Computed values

Within HSE06 on r2SCAN geometries, a Ga atom (bonded to 4 O at 1.77 to 1.91 Å) in a-Ga-Zn-O (cation ratio Ga:Zn = 1:1) (defect-free, quenched sample 8) (remark: such values missed their lab check; a learned potential made the glass) is found to have a ⁷¹Ga quadrupole coupling constant (C_Q) of -18.1 MHz.

Within HSE06 on r2SCAN geometries, a Ga atom (bonded to 5 O at 1.86 to 2.20 Å) in a-In-Ga-O (cation ratio In:Ga = 1:5) (defect-free, quenched sample 4) (remark: such values missed their lab check; a learned potential made the glass) is found to have a ⁷¹Ga quadrupole coupling constant (C_Q) of -27.9 MHz.

Within LAK on r2SCAN geometries, a Ga atom (bonded to 4 O; to 5 O without the defect; 2.27 Å from the defect) at an O vacancy (charge +2; the missing O was bonded to 1 In, 2 Ga and 1 Zn; nearest metals Ga at 2.1 Å, Ga at 2.3 Å, In at 2.7 Å, Ga at 3.0 Å and Zn at 3.0 Å) in amorphous In-Ga-Zn oxide (In:Ga:Zn = 2:1:1) (remark: such values missed their lab check; a learned potential made the glass; includes a lasting rearrangement of the glass) is found to have a ⁷¹Ga quadrupole coupling constant (C_Q) of 26.1 MHz.

A Ga atom (bonded to 5 O; 3.33 Å from the defect) at an O vacancy holding one H (charge +1; as H on metal; the missing O was bonded to 3 In; nearest metals In at 2.2 Å, In at 2.5 Å, In at 2.6 Å, In at 2.8 Å and Ga at 3.0 Å) in a-In-Ga-O (cation ratio In:Ga = 3:1) was studied in r²SCAN (remark: such values missed their lab check; a learned potential made the glass), where its ⁷¹Ga quadrupole coupling constant (C_Q) equals 22.2 MHz and its quadrupole asymmetry parameter η equals 0.88.

A Ga atom (bonded to 5 O; 3.61 Å from the defect) at interstitial H (charge -1; as H on metal; nearest metals Ga at 1.6 Å, Ga at 2.3 Å, Ga at 2.6 Å, Ga at 3.0 Å and Ga at 3.2 Å) in a-Ga-Zn-O (cation ratio Ga:Zn = 5:1) was studied in LAK on r2SCAN geometries (remark: such values missed their lab check; a learned potential made the glass; usually not the lowest form at this charge), where its ⁷¹Ga quadrupole coupling constant (C_Q) equals 14.7 MHz.

Within LAK on r2SCAN geometries, a Ga atom (bonded to 4 O; 3.66 Å from the defect) at an O vacancy with two H 3.6 and 3.9 Å away (charge +2; as one H on metal and a hydroxyl; the missing O was bonded to 1 In and 3 Zn; the metals nearest to the vacant site are Zn at 1.7 Å, Zn at 2.2 Å, Zn at 2.2 Å, In at 2.5 Å and Zn at 3.0 Å) in amorphous In-Ga-Zn-O (In:Ga:Zn = 2:1:3) (remark: such values missed their lab check; a learned potential made the glass; the sign means little, as η is near 1) is found to have a ⁷¹Ga quadrupole coupling constant (C_Q) of -7.9 MHz.

A Ga atom (bonded to 4 O; 3.42 Å from the defect) at an O vacancy holding two H (charge +2; as one H on metal and a hydroxyl; the missing O was bonded to 4 Zn; nearest metals Zn at 1.8 Å, Zn at 1.9 Å, Zn at 2.1 Å, Zn at 2.4 Å and Zn at 3.4 Å) in amorphous Ga-Zn oxide (Ga:Zn = 1:2) was studied in r²SCAN (remark: such values missed their lab check; a learned potential made the glass; the sign means little, as η is near 1), where its ⁷¹Ga quadrupole coupling constant (C_Q) equals -11.5 MHz and its quadrupole asymmetry parameter η equals 0.95.

A Ga atom (bonded to 4 O; to 5 O without the defect; 3.23 Å from the defect) at two interstitial H from a split H2 (charge 0; as one H on metal and a hydroxyl; the metals nearest to either H are Zn at 1.6 Å, Ga at 2.5 Å, Zn at 2.5 Å, Ga at 3.2 Å and In at 3.7 Å) in low-density amorphous structure of InGaZnO4 at 4.75 grams per cubic centimetre was studied in LAK on r2SCAN geometries (remark: such values missed their lab check; a learned potential made the glass), where its ⁷¹Ga quadrupole coupling constant (C_Q) equals -27.5 MHz.

A Ga atom (bonded to 4 O and 1 H; to 4 O without the defect; 1.78 Å from the defect) at interstitial H (charge -1; as H on metal; nearest metals Ga at 1.6 Å, Ga at 1.8 Å, Ga at 2.9 Å, Ga at 3.1 Å and In at 3.2 Å) in amorphous In-Ga oxide (In:Ga = 1:2) was studied in r²SCAN (remark: such values missed their lab check; a learned potential made the glass; usually not the lowest form at this charge; includes a lasting rearrangement of the glass; the sign means little, as η is near 1), where its ⁷¹Ga quadrupole coupling constant (C_Q) equals 9.6 MHz and its quadrupole asymmetry parameter η equals 0.95.

A Ga atom (bonded to 5 O at 1.86 to 1.97 Å) in Ga2O3 in the amorphous state (defect-free, quenched sample 7) was studied in r²SCAN (remark: such values missed their lab check; a learned potential made the glass), where its ⁷¹Ga quadrupole coupling constant (C_Q) equals 15.5 MHz and its quadrupole asymmetry parameter η equals 0.40.

A Ga atom (bonded to 4 O; 2.39 Å from the defect) at interstitial H (charge -1; as a hydroxyl; nearest metals Zn at 2.3 Å, Ga at 2.4 Å, Ga at 2.5 Å, Zn at 2.6 Å and Ga at 3.3 Å) in amorphous Ga-Zn oxide (Ga:Zn = 2:1) was studied in LAK on r2SCAN geometries (remark: such values missed their lab check; a learned potential made the glass; it may ionize in a larger cell; metals trap two of the electrons), where its ⁷¹Ga quadrupole coupling constant (C_Q) equals -11.5 MHz.

A Ga atom (bonded to 4 O; 3.02 Å from the defect) at an O vacancy holding two H (charge +2; as one H on metal and a hydroxyl; the missing O was bonded to 2 Ga and 1 Zn; nearest metals Ga at 1.9 Å, Ga at 2.2 Å, Zn at 2.6 Å, Ga at 3.0 Å and Ga at 3.6 Å) in amorphous In-Ga-Zn-O (In:Ga:Zn = 1:4:1) was studied in HSE06 on r2SCAN geometries (remark: such values missed their lab check; a learned potential made the glass), where its ⁷¹Ga quadrupole coupling constant (C_Q) equals -11.6 MHz.

Within HSE06 on r2SCAN geometries, a Ga atom (bonded to 4 O; 3.17 Å from the defect) at interstitial H (charge -1; as a hydroxyl; nearest metals Zn at 2.4 Å, Zn at 2.5 Å, Ga at 2.9 Å, Ga at 3.2 Å and In at 3.3 Å) in amorphous In-Ga-Zn-O (In:Ga:Zn = 3:1:2) (remark: such values missed their lab check; a learned potential made the glass; it may ionize in a larger cell; metals trap two of the electrons, and in HSE06 such forms are almost never as stable as charge +1; includes a lasting rearrangement of the glass) is found to have a ⁷¹Ga quadrupole coupling constant (C_Q) of 20.8 MHz.

Within HSE06 on r2SCAN geometries, a Ga atom (bonded to 5 O; 3.99 Å from the defect) at an O vacancy with one H 3.6 Å away (charge -1; as H on metal; the missing O was bonded to 3 In and 1 Zn; the metals nearest to the vacant site are In at 1.7 Å, In at 2.0 Å, In at 2.3 Å, In at 3.5 Å and In at 3.9 Å) in amorphous In-Ga-Zn-O (In:Ga:Zn = 10:1:1) (remark: such values missed their lab check; a learned potential made the glass; it may ionize in a larger cell; metals trap two of the electrons, and in HSE06 such forms are almost never as stable as charge +1) is found to have a ⁷¹Ga quadrupole coupling constant (C_Q) of 16.8 MHz.

A Ga atom (bonded to 5 O at 1.86 to 2.10 Å) in amorphous In-Ga-Zn oxide (In:Ga:Zn = 1:3:2) (defect-free, quenched sample 6) was studied in HSE06 on r2SCAN geometries (remark: such values missed their lab check; a learned potential made the glass), where its ⁷¹Ga quadrupole coupling constant (C_Q) equals -17.3 MHz.

A Ga atom (bonded to 4 O at 1.81 to 1.95 Å) in amorphous In-Ga-Zn-O (In:Ga:Zn = 2:3:1) (defect-free, quenched sample 7) was studied in r²SCAN (remark: such values missed their lab check; a learned potential made the glass), where its ⁷¹Ga quadrupole coupling constant (C_Q) equals -26.3 MHz and its quadrupole asymmetry parameter η equals 0.57.

A Ga atom (bonded to 4 O; 3.99 Å from the defect) at an O vacancy holding one H (charge +1; as H on metal; the missing O was bonded to 2 Ga and 1 Zn; nearest metals Ga at 1.7 Å, Zn at 2.1 Å, Ga at 2.4 Å, Zn at 3.5 Å and Zn at 3.6 Å) in amorphous In-Ga-Zn-O (In:Ga:Zn = 1:1:2) was studied in LAK on r2SCAN geometries (remark: such values missed their lab check; a learned potential made the glass; the sign means little, as η is near 1), where its ⁷¹Ga quadrupole coupling constant (C_Q) equals 8.1 MHz.

Within HSE06 on r2SCAN geometries, a Ga atom (bonded to 4 O; 3.30 Å from the defect) at interstitial H (charge -1; as H on metal; nearest metals Ga at 1.5 Å, In at 2.3 Å, Ga at 3.2 Å, In at 3.3 Å and Ga at 3.3 Å) in amorphous In-Ga oxide (In:Ga = 1:1) (remark: such values missed their lab check; a learned potential made the glass; usually not the lowest form at this charge) is found to have a ⁷¹Ga quadrupole coupling constant (C_Q) of 12.3 MHz.

Within HSE06 on r2SCAN geometries, a Ga atom (bonded to 5 O at 1.84 to 2.06 Å) in amorphous In-Ga-Zn-O (In:Ga:Zn = 1:2:1) (defect-free, quenched sample 7) (remark: such values missed their lab check; a learned potential made the glass) is found to have a ⁷¹Ga quadrupole coupling constant (C_Q) of -14.5 MHz.

Within HSE06 on r2SCAN geometries, a Ga atom (bonded to 4 O; 3.33 Å from the defect) at interstitial H (charge -1; as H on metal; nearest metals In at 1.9 Å, In at 1.9 Å, Ga at 2.3 Å, In at 3.2 Å and Ga at 3.3 Å) in amorphous In-Ga oxide (In:Ga = 2:1) (remark: such values missed their lab check; a learned potential made the glass; usually not the lowest form at this charge) is found to have a ⁷¹Ga quadrupole coupling constant (C_Q) of 25.6 MHz.

Within r²SCAN, a Ga atom (bonded to 4 O; 2.43 Å from the defect) at interstitial H (charge +1; as a hydroxyl; nearest metals Ga at 2.2 Å, Ga at 2.4 Å, Zn at 2.5 Å, In at 3.0 Å and In at 3.0 Å) in amorphous In-Ga-Zn-O (In:Ga:Zn = 3:2:1) (remark: such values missed their lab check; a learned potential made the glass) is found to have a ⁷¹Ga quadrupole coupling constant (C_Q) of 14.1 MHz and a quadrupole asymmetry parameter η of 0.48.

Within r²SCAN, a Ga atom (bonded to 4 O at 1.82 to 1.92 Å) in amorphous In-Ga-Zn oxide (In:Ga:Zn = 1:3:6) (defect-free, quenched sample 7) (remark: such values missed their lab check; a learned potential made the glass) is found to have a ⁷¹Ga quadrupole coupling constant (C_Q) of 16.6 MHz and a quadrupole asymmetry parameter η of 0.65.

A Ga atom (bonded to 4 O; 3.73 Å from the defect) at an O vacancy (charge +2; the missing O was bonded to 1 In and 2 Zn; nearest metals Zn at 1.9 Å, Zn at 2.2 Å, Zn at 2.6 Å, In at 3.0 Å and In at 3.4 Å) in amorphous In-Ga-Zn-O (In:Ga:Zn = 1:1:4) was studied in HSE06 on r2SCAN geometries (remark: such values missed their lab check; a learned potential made the glass), where its ⁷¹Ga quadrupole coupling constant (C_Q) equals 15.7 MHz.